Crystal	System	Functional	E(next) − E(lowest) for the electron configurations found at R = 0.6 Å [eV]
F + F system (two neutral atoms in free space)	lowest electronic state found	scalar-relativistic r²SCAN	0.54